Calculated properties

DFT-LDA gives S3 Zr1 (P21/m) a volume of 19 Å³/atom.
DFT-LDA gives Al1 Ga2 In3 Sb6 (Pm) a volume of 31 Å³/atom.